{"formula": "chalcopyrite copper aluminium disulphide", "sg": "I-42d, No. 122", "case": "neutral O_i, 32-atom supercell", "experimental value": "undoped CuAlS2 (I-42d): band gap 3.45 eV", "xc": "PBEsol", "calculated maximum bandgap in the neighbourhood of the Fermi energy [eV]": 1.527, "calculated electronic gap between occupied and empty levels [eV]": 1.527}
{"formula": "2H-tungsten(IV) selenide", "case": "As_Se, -0.5% (0001) epitaxial strain, dopant fraction 1/16", "experimental value": "undoped WSe2 (2H, P63/mmc): band gap 1.2 eV (bulk, indirect)", "xc": "HSE06", "calculated maximum bandgap in the neighbourhood of the Fermi energy [eV]": 0.951, "calculated electronic gap between occupied and empty levels [eV]": 0.000}